crystal & symmetry & functional & remark & result \\
\hline
monoclinic C8H16Cl2O2Pt & No. 15 & r2SCAN+rVV10 shifted to the HSE06 gap & - & 589 nm refractive index for polarization 10° off the c-axis 1.69; RI at 589 nm (along b) 1.76; refractive index at 589 nm for light polarized almost perpendicular to the bc plane 1.82 \\
tetragonal GeIrLaO & No. 129 & r2SCAN & - & N(EF) 0.18 per eV per atom \\
monoclinic CuPdRbS5 & No. 11 & r2SCAN & - & energy separation between the two highest valence bands 0.00 eV \\
monoclinic Li2MnS4Sn & No. 7 & r2SCAN shifted to the HSE06 gap & - & refractive index (589 nm, nearly ⊥ ab plane) 2.22; RI at 589 nm (along b) 2.26; index of refraction at 5° to the a-axis for a wavelength of 589 nm 2.27 \\
cubic CrMn4Mo & No. 216 & r2SCAN & metallic, and in good metals electrons carry most of the heat & ratio of bulk to shear moduli (K/G) 1.12; longitudinal sound velocity 5.15 km s⁻¹; vt 3.28 km s⁻¹; Debye sound velocity vD 3.61 km s⁻¹; Debye temperature θD 448 K; minimal lattice thermal conductivity (k_min) 1.1 W m-1 K-1 \\
hexagonal AsBiSc2 & No. 194 & r2SCAN & - & 11 component of the elastic stiffness tensor in Voigt notation 123 GPa; 12 component of the elastic stiffness tensor in Voigt notation 44.8 GPa; 13 component of the elastic stiffness tensor in Voigt notation 56.9 GPa; 33 component of the elastic stiffness tensor in Voigt notation 128 GPa; 44 component of the elastic stiffness tensor in Voigt notation 64.7 GPa \\
hexagonal CuMgZr & No. 189 & r2SCAN & - & Drude plasma energy ħΩ_p 2.49 eV; root-mean-square Fermi velocity 2.23 ×10⁵ m/s; ρ0 × λ 21.5 ×10⁻¹⁶ Ω m²; lowest plasma frequency ωp 2.02 eV; maximum plasma energy ħω_p 3.22 eV; ρ × λ (best axis) 14.4 ×10⁻¹⁶ Ω m² \\
orthorhombic Ag4InZn3 & No. 71 & r2SCAN & - & average net Bader charge per Ag atom -0.19 e; average net Bader charge per Zn atom 0.19 e; average net Bader charge per In atom 0.20 e \\